Calculated properties

The O_i–Zr_La complex in hexagonal lanthanum sesquioxide (No. 164) (C1-symmetric defect at the 6-fold O site, q = +2) was studied in HSE06 at r2SCAN's lattice, where its bond length r(O–O) in the defect center equals 1.321 Å.
Within HSE, V_O in rutile (titanium(IV) oxide) (spin magnetic moments of 0 and 1 μB in charge states +2 and +1, respectively) (remark: depends on the cell's size; the host also self-traps holes; from an extrapolated curve; such barriers missed their lab check, and real ones can be far lower) is found to have a Marcus-theory energy barrier to hole capture, initial charge +1 of 1.33 eV.
Within G0W0@ωB97X-D3(BJ)//ωB97X-D3(BJ), gaseous GeCl3(OMe) (name: trichloro(methoxy)germane) is found to have a negative of the energy of occupied level 7 relative to vacuum, counted from the highest, degenerate levels grouped of 14.4 eV, a negative of the energy of occupied level 8 relative to vacuum, counted from the highest, degenerate levels grouped of 14.6 eV, a negative of the energy of occupied level 9 relative to vacuum, counted from the highest, degenerate levels grouped of 15.9 eV, a negative of the energy of occupied level 10 relative to vacuum, counted from the highest, degenerate levels grouped of 16.3 eV and a negative of the energy of occupied level 11 relative to vacuum, counted from the highest, degenerate levels grouped of 18.6 eV.
Nb_Si in 4H-carborundum (No. 186) (4H polytype, quasi-cubic Si site, q = 0, spin moment 1 μB, defect density 1e20 cm⁻³, isotropic average) was studied in HSE06 (partly with r2SCAN force constants) + T-matrix and Boltzmann transport (remark: the same calculation in r2SCAN missed its lab check; leaves out scattering by the defect's spin or reorientation; rough, as its electronic state depends on the k-points; the force constants are rough), where its suppression of the phonon thermal conductivity at 300 K equals 73 % and its extra thermal resistivity at T = 300 K equals 5.6 m K/kW.
The F_i–Ti_Zr complex in m-zirconium(IV) oxide (charge -2, spin 1/2, about C1 symmetry, nucleus: Ti with 7 O at 1.97 to 2.44 Å, part of the defect and with the most spin) was studied in DD-PBE0 on HSE06 geometries (remark: not checked against measurements), where its quadrupole coupling constant eQV_zz/h for titanium-47 equals 38.0 MHz.
Within r2SCAN on r2SCAN+rVV10 geometries, a surface N atom (bonded to 3 Ga, and to Al of the adsorbate; 0.1 Å above the adsorbate-free surface's top heavy atom) beside intact adsorbed AlMe2(OiPr) on bare, unpassivated (10-10) GaN (at a coverage of 1.01/nm²) (remark: at best metastable, as a reacted form is lower) is found to have an atoms-in-molecules (AIM) charge on N in the ground state of -1.74 e and a Bader charge of N with the core hole (hole charge included) of -1.43 e.
the transition structure for formation of Co(C2H5)(CO)3 and Al(CH2CHCH2)(C2H5)2 via gas-phase ligand exchange of Co(CH2CHCH2)(CO)3 with Al(C2H5)3 (step 2 of 2 on the singlet surface) was studied in ωB97X-D3(BJ), where its Co–C distance (bond broken in the reaction) equals 2.04 Å, its Mayer bond order (MBO) of the Co–C bond cleaved during the reaction equals 0.91, its Al–C distance (bond broken in the reaction) equals 2.13 Å, its Mayer bond order (MBO) of the Al–C bond cleaved during the reaction equals 0.61, its Co–C distance (bond formed in the reaction) equals 2.23 Å and its Mayer bond order for the cobalt–carbon bond established in the course of the reaction equals 0.42.
Within HSE06 on r2SCAN+rVV10 geometries, O-deficient, In-doped monoclinic HfO2 (P21/c), 6.25% of cation sites holding In and 1.56% of O sites empty for charge neutrality (Hf30In2O63 SQS supercell, one configuration, matched to the polar phase's (001) plane at 0% biaxial strain, own lowest-energy orientation) (remark: not checked against measurements) is found to have a total energy relative to the ferroelectric orthorhombic (Pca2_1) film of -56.0 meV per formula unit.
Within r²SCAN, 1.3×10²¹ cm⁻³ Be-doped SiC (polytype 4H, P63mc, Si-site dopant fraction 2.78%) (neutral dopants repeated periodically, hexagonal (h) site with 4 C neighbors, r2SCAN lattice constants of the undoped host, site symmetry 3m) (remark: the same calculation in HSE06 missed its lab check; another form is close in energy, and other methods may prefer it) is found to have an effect of spin-orbit interaction on the optical effective mass m*_opt (pure host, rigid bands, equal hole count) of 0.0 %.
Within r2SCAN ΔSCF on r2SCAN+rVV10 geometries, an F atom (bonded to Ti, and to Ru of the surface; one of 2 alike) of intact adsorbed TiF4 on Ru(0001), with a quarter layer of O in hcp hollows (2×2) (coverage 0.99 per nm²) (remark: not checked against measurements; a bond of the surface opens) is found to have a ΔBE(F 1s) vs. F bonded to Ti in TiF4(g) (adsorbate-free surface work function Φ added) of -3.86 eV, a F 1s BE shift, initial-state part (adsorbate-free surface WF added, reference: F bonded to Ti in gas-phase TiF4) of -0.94 eV and a F 1s BE shift due to final-state effects, referenced to F bound to Ti in TiF4 vapor (WF of the adsorbate-free surface added to the BE) of -2.92 eV.
Within RPBE on rescaled r2SCAN geometries, a free-standing 0.58 nm diameter [100] nanowire of HfSi2 (Cmcm) (6 atoms per repeat, as Hf2Si4) (remark: not checked against measurements) is found to have a per-atom excess energy E_exc vs. bulk (0 K) of 1.359 eV/atom and an energy relative to bulk, normalised to the nominal surface area (T = 0 K) of 1.92 J/m^2.
The reaction Ni(OCH3)* + F* → Ni vacancy + NiF(OCH3)(g) at a top Ni atom (originally bonded to 5 F) on NiF2 (110) surface (periodic surface cell, 1.20 nm² in area) was studied in HSE06-D3(BJ)//r2SCAN+rVV10 (remark: not checked against measurements), where its energy to desorb the etch product equals 5.24 eV.
An Al atom (bonded to 2 C, and to F of the surface) of intact adsorbed AlEt3 on fluorinated monoclinic HfO2(-111) surface (18.3 F/nm²) (at a coverage of 0.76/nm²) was studied in r2SCAN+rVV10 (remark: the surface is metastable, as it has a lower form; partly dissociated, with a bond stretched by over 18%; a bond of the surface opens), where its d_min(Al–C) equals 1.94 Å, its largest bond length d(Al–C) equals 1.95 Å, its d(Al–F_surf) equals 1.83 Å and its height above the topmost non-hydrogen atom of the adsorbate-free surface equals 1.5 Å.
Within r2SCAN+rVV10 on rescaled rev-vdW-DF2 geometries, H absorbed interstitially just beneath the CoSi2(110) surface with Co/Si termination (H coverage 9.9 atoms/nm² (8 per cell), most weakly bound atom at its most stable site 2.15–4.3 Å below the surface, the rest staying adsorbed) (remark: the same calculation in rev-vdW-DF2 missed its lab check on pure metals; reference state: metastable, as a structure with another adatom moved lies lower) is found to have a ΔE relative to on-surface H of 1.41 eV.
Within rev-vdW-DF2, a bilayer of H-MoSTe (Te-Mo-S from the bottom) on H-MoSTe (S-Mo-Te from the bottom) sliding from AbA BcB to AbA CaC stacking (sites lettered from the bottom, anions in capitals) (remark: the same calculation in r2SCAN+rVV10 missed its lab check; sensitive to the choice of valence shells) is found to have a shear domain-wall width w from the Frenkel-Kontorova (FK) model of 4.04 nm.
An H atom (of a hydroxyl; nearest O at 0.975 and 2.01 Å; its O has In at 2.10 Å (which has 5 O), Zn at 2.24 Å (4 O), In at 2.28 Å (6 O)) at interstitial H (charge -1; as a hydroxyl; nearest metals Ga at 2.5 Å, In at 2.6 Å, In at 2.7 Å, Zn at 2.8 Å and In at 2.8 Å) in amorphous multicomponent oxide with In, Ga and Zn cations in a mole ratio of 3:1:1 was studied in HSE06 on r2SCAN geometries (remark: such values missed their lab check, which had only other elements; a learned potential made the glass; it may ionize in a larger cell; metals trap two of the electrons, and in HSE06 such forms are almost never as stable as charge +1), where its C_Q(²H) equals 0.263 MHz and its EFG tensor asymmetry equals 0.02.
Within ωB97X-D3(BJ), SiH(CH3)3 + SiCl2 → CH3SiH(CH3)SiCl2CH3 (insertion, gas phase) is found to have a distance between the Si and C atoms of the reacting bond in the first reactant of 1.87 Å, a MBO(Si–C) for the reacting bond in the first reactant of 1.11 and a Hirshfeld partial charge on the Si atom of the first reactant of 0.36 e.
Within rev-vdW-DF2, the band of the antisymmetric deformation of CH3 bonded to N (12 modes per cell) at the reacting site after the step Zn-O-H* + Hf(NMe2)4 → Zn-O-Hf(NMe2)3* + HNMe2 (earlier: ZnMe2 binds at O-H and loses Me as CH4, then H2O replaces the grafted group's Me with OH, releasing CH4) on α-cristobalite SiO2(101) with a single-silanol density of 4.9 nm⁻² (computational cell 1.6 nm² in area) (remark: not checked against measurements; the product may have lower forms) is found to have an infrared intensity per cell for polarization perpendicular to the surface of 25 km/mol.
Within GGA-PBEsol, interstitial F at the coincidence interface of Al3Sc(111) with Si-terminated 3C-SiC(111) (area per solute 1.16 nm², supercell with 4:13 surface cells, rotation angle 13.9°, in-plane strains in SiC of 4.1% and 4.1%) (remark: not checked against measurements; an idealized interface, with no sites tried inside the SiC) is found to have an interstitial segregation energy from bulk Al3Sc at the lowest-energy segregation site (negative if exothermic) of -0.83 eV.
Within PW6B95-D3(BJ)//ωB97X-D3(BJ), the protolysis of Ti(N(CH3)2)4 by H2O2 in the gas phase, giving Ti(N(CH3)2)3(OOH) and HN(CH3)2 (remark: the same calculation in ωB97M-V missed its lab check on activation energies; part of the path wasn't followed, so the barrier may be higher) is found to have an enthalpy barrier at 298 K with respect to the free reactants on the singlet potential energy surface of -21.4 kJ/mol.
the reaction Ni(CH3NC(CH3)NCH2)* → Ni* + CH3NC(CH3)NCH2* on Ni/Si-terminated NiSi(010) (axes b < a < c) was studied in harmonic transition-state theory on optB88-vdW//rev-vdW-DF2 (remark: the same calculation in rev-vdW-DF2 missed its lab check on barriers; the barrier may be far too high, as the top wasn't joined to the reactant; no saddle, as the path falls straight to the products), where its decadic logarithm of the forward rate coefficient in s⁻¹ at 200 °C equals 8.0, its decadic logarithm of the forward rate coefficient in s⁻¹ at 300 °C equals 8.6, its decadic logarithm of the forward rate coefficient in s⁻¹ at 400 °C equals 9.1 and its 300 °C reverse rate constant per site at unit coverages, log10(k/s⁻¹) equals 8.7.
Within r2SCAN+rVV10, the etch step (*N)2SiF2 + HCl(g) → (*N)SiClF2 + *NH (HCl breaking the Si-N back bond; once the site has reacted with 1 HF) on NH2/NH-terminated a-Si3N4 (4.3 NH2 nm⁻², 4.3 NH nm⁻²) (central Si with r(Si–F) = 1.59, 1.60 Å and r(Si–N) = 1.71, 1.73 Å before reaction, scissile bond 1.71 Å, A_cell = 1.16 nm²) (remark: one patch of a glass that a learned potential made; one site of one small amorphous model; the saddle covers only a later part of the step; the saddle may be that of another motion; the surface is metastable, as it has a lower form) is found to have a transition-state ZPVE relative to that of the separated reactants of 0.15 eV.
(0001)-oriented wurtzite ZnO between short-circuited titanium-terminated TiN(111) electrodes (8 cation planes thick, rock-salt TiN strained to fit the film, single domain, at the interface that the polarization points away from) was studied in r2SCAN+rVV10 (remark: not checked against measurements; an interface reacted; the film reconstructed here), where its density of atomic contacts across the interface between film-side O and electrode-side Ti equals 33.3 per nm², its minimum d(O–Ti) across the interface (film O, electrode Ti) equals 2.06 Å, its mean contact distance between the film's oxygen and the electrode's titanium atoms equals 2.12 Å, its density of atomic contacts across the interface between film-side Zn and electrode-side Ti equals 30.1 per nm², its minimum d(Zn–Ti) across the interface (film Zn, electrode Ti) equals 2.60 Å and its mean contact distance between the film's zinc and the electrode's titanium atoms equals 2.95 Å.
Within HSE06//r2SCAN+rVV10, the removal of one surface atom as MgBr2(g) on hydroxylated MgO(111) surface (13.1 bridging OH per nm²) after substitution of 13.1 OH per nm² with Br (periodic surface cell, 0.92 nm² in area) (remark: not checked against measurements; a rebuilt layer, which a real surface needn't reach; an upper bound) is found to have a lowest removal energy found among the sites, with any ligands supplied by the surface of 1.97 eV.